Within DFT (r2SCAN), a substitutional Na impurity at the Hf site in monoclinic HfO₂ (net spin 2 μB at charge +1 and 1 μB at charge 0) (remark: the same atoms are lower as another defect; one charge would lose its carrier to a band; such energies were too low in their lab check) is found to have a vertical emission energy if radiative (electron capture at charge +1) of 3.55 eV.